Within DFT-LDA, InCoS₂ (space group R-3m) (remark: without LO-TO splitting) is found to have a highest optical phonon frequency at Γ of 395 cm⁻¹. CsPtO₆I (space group P312) was studied in r2SCAN meta-GGA (remark: without LO-TO splitting), where its highest optical phonon frequency at Γ equals 666 cm⁻¹.